First-principles data

Within DFT-r2SCAN, ordered In<sub>0.75</sub>Al<sub>0.125</sub>Ga<sub>0.125</sub>Sb (space group Amm2) is found to have a ρ of 5.437 g/cc, a mean nearest-neighbour distance of 2.737 Å, an a-axis lattice constant of 9.137 Å, a b of 9.131 Å, a cell length c of 12.88 Å and an average bond length from Ga to its 4 closest atoms of 2.676 Å.
ordered Zn<sub>0.4</sub>Cd<sub>0.6</sub>Se<sub>0.1</sub>S<sub>0.1</sub>Te<sub>0.8</sub> (space group P1) was studied in DFT-PBEsol, where its ρ equals 5.734 g/cc, its mean nearest-neighbour distance equals 2.586 Å, its a-axis lattice constant equals 7.589 Å, its b equals 8.783 Å, its cell length c equals 9.843 Å and its average bond length from Se to its 4 closest atoms equals 2.608 Å.
Within r²SCAN+D3(BJ), Sn<sub>2</sub>TiS<sub>2</sub>Te<sub>3</sub>Se (space group Cm) is found to have a ρ of 5.501 g/cc, a mean nearest-neighbour distance of 2.635 Å, an a-axis lattice constant of 14.53 Å, a b of 3.743 Å, a cell length c of 9.319 Å and a β (conventional cell) of 104.9 deg.
MgPdAu6 (space group Fmmm) was studied in DFT-r2SCAN, where its ρ equals 15.96 g/cc and its average bond length from Au to its 12 closest atoms equals 2.909 Å.
Within DFT-r2SCAN, SnZn<sub>3</sub>Pb<sub>4</sub>Se<sub>4</sub>Te<sub>4</sub> (space group C2/m) is found to have a ρ of 7.338 g/cc, a mean nearest-neighbour distance of 2.825 Å, an a-axis lattice constant of 14.46 Å, a b of 8.716 Å, a cell length c of 8.715 Å and a β (conventional cell) of 125.7 deg.
In the lab, AlN (wurtzite, P63mc) shows a density of 3.3 g/cm³ (298 K). AlN (aluminum nitride) (space group P-6m2) was studied in r²SCAN+rVV10, where its ρ equals 2.872 g/cc, its mean nearest-neighbour distance equals 1.806 Å and its average bond length from Al to its 3 closest atoms equals 1.806 Å.
Within DFT-PBEsol, CsSnBiI5Br (space group Cc) is found to have a ρ of 5.074 g/cc, a mean nearest-neighbour distance of 3.057 Å, an a-axis lattice constant of 7.885 Å, a b of 13.89 Å, a cell length c of 14.09 Å and a β (conventional cell) of 94.88 deg.
PtAlIn<sub>3</sub>Ga intermetallic (space group I2<sub>1</sub>2<sub>1</sub>2<sub>1</sub>) was studied in DFT-r2SCAN, where its ρ equals 8.112 g/cc, its mean nearest-neighbour distance equals 2.686 Å, its a-axis lattice constant equals 6.331 Å, its b equals 6.356 Å, its cell length c equals 12.95 Å and its average bond length from Al to its 10 closest atoms equals 3.010 Å.
titanium vanadium tin oxide (Ti<sub>5</sub>VSn<sub>2</sub>O<sub>2</sub>) (space group Amm2) was studied in DFT-r2SCAN, where its ρ equals 6.311 g/cc, its mean nearest-neighbour distance equals 2.223 Å, its a-axis lattice constant equals 8.158 Å, its b equals 3.128 Å, its cell length c equals 11.54 Å and its average bond length from Ti to its 2 closest atoms equals 2.095 Å.
Al<sub>6</sub>S<sub>2</sub>OSe<sub>6</sub> (space group Imm2) was studied in DFT-HSE06, where its ρ equals 3.284 g/cc, its mean nearest-neighbour distance equals 2.178 Å, its a-axis lattice constant equals 11.22 Å, its b equals 11.46 Å, its cell length c equals 5.626 Å and its average bond length from S to its 2 closest atoms equals 2.181 Å.
Within DFT-r2SCAN, ordered PtSe<sub>0.5</sub>S<sub>0.5</sub> (space group P4/mmm) is found to have a ρ of 12.24 g/cc, a mean nearest-neighbour distance of 2.570 Å, an average bond length from S to its 6 closest atoms of 2.571 Å and an average bond length from Se to its 6 closest atoms of 2.571 Å.
Within DFT-r2SCAN, ordered InGa<sub>3</sub>As<sub>0.5</sub>P<sub>0.5</sub>Bi<sub>3</sub> (space group Imm2) is found to have a ρ of 6.800 g/cc, a mean nearest-neighbour distance of 2.603 Å, an a-axis lattice constant of 8.829 Å, a b of 8.845 Å, a cell length c of 12.56 Å and an average bond length from As to its 4 closest atoms of 2.600 Å.